the RPA on formation and cohesion (on r2SCAN's orbitals) predicts that strontium dicarbide-II (C2/c) has a formation energy E_f at the RPA level of -0.24 eV atom⁻¹ and a RPA cohesive energy of 5.49 eV atom⁻¹. Measurements on SrC2 (tetragonal, I4/mmm) find a formation enthalpy of -84 kJ/mol.
the RPA on formation and cohesion (on r2SCAN's orbitals) predicts that SrBC2 (P21/c) has a formation energy E_f at the RPA level of -0.31 eV atom⁻¹ and a RPA cohesive energy of 5.64 eV atom⁻¹.
the RPA on formation and cohesion (on r2SCAN's orbitals) gives calcium telluride (P63/mmc) a formation energy E_f at the RPA level of -1.85 eV atom⁻¹ and a RPA cohesive energy of 3.74 eV atom⁻¹. Experimentally, CaTe (Fm-3m) has a formation enthalpy of -272.1 kJ/mol and a cohesive energy of 662 kJ/mol (heats of formation).
the RPA on formation and cohesion (on r2SCAN's orbitals) gives orthorhombic Pt3Si a formation energy E_f at the RPA level of -0.49 eV atom⁻¹ and a RPA cohesive energy of 5.79 eV atom⁻¹. Experimentally, Pt3Si (phase not stated) has a formation enthalpy of -210.9 kJ/mol, or -0.5464 eV/atom.
the RPA on formation and cohesion (on r2SCAN's orbitals) predicts that PdCaAs (Pnma) (remark: from grey As) has a formation energy E_f at the RPA level of -0.98 eV atom⁻¹.
the RPA on formation and cohesion (on r2SCAN's orbitals) predicts that cubic BZO (Pm-3m) (remark: from hcp Zr) has a formation energy E_f at the RPA level of -3.59 eV atom⁻¹. When it is measured, the formation enthalpy is -1779.5 kJ/mol (298 K).
the RPA on formation and cohesion (on r2SCAN's orbitals) predicts that Ni2ZrYSi2 (P21/m) (remark: from hcp Zr) has a formation energy E_f at the RPA level of -0.82 eV atom⁻¹.
the RPA on formation and cohesion (on r2SCAN's orbitals) gives HfSrF6 (Fm-3m) a formation energy E_f at the RPA level of -4.03 eV atom⁻¹ and a RPA cohesive energy of 5.56 eV atom⁻¹.
the RPA on formation and cohesion (on r2SCAN's orbitals) gives Al2Be3C3 (R3m) a formation energy E_f at the RPA level of -0.23 eV atom⁻¹ and a RPA cohesive energy of 4.90 eV atom⁻¹.
the RPA on formation and cohesion (on r2SCAN's orbitals) gives AlSiCN (P3m1) a formation energy E_f at the RPA level of -0.94 eV atom⁻¹ and a RPA cohesive energy of 5.83 eV atom⁻¹.
the RPA on formation and cohesion (on r2SCAN's orbitals) gives B2AsP (I-42d) a formation energy E_f at the RPA level of -0.33 eV atom⁻¹ and a RPA cohesive energy of 4.67 eV atom⁻¹.
the RPA on formation and cohesion (on r2SCAN's orbitals) gives Be2BO3F (R32) a formation energy E_f at the RPA level of -3.05 eV atom⁻¹ and a RPA cohesive energy of 5.92 eV atom⁻¹.